Computed values

r²SCAN run on ordered Y2ZnIn0.5Al0.5 (R-3m) finished: absorption cross section per unit volume of a small sphere in water from 400 to 700 nm = 14 μm²/μm³, absorption cross section per unit volume of a small sphere in water from 700 to 1350 nm = 3.8 μm²/μm³